Task: estimate the r2SCAN+rVV10 result for a 180° domain wall of (010) orientation in Hf0.125Zr0.875O2 in its polar orthorhombic Pca2_1 structure (tetragonal distortion pattern preserved across the wall, polar layers aligned, single random configuration of 216 sites) (remark: not checked against measurements; a lower form on the path isn't counted).
Answer: ⟨E_b⟩ for one-step motion of a flat wall, oxygen staying in its cation tetrahedron 21 mJ/m²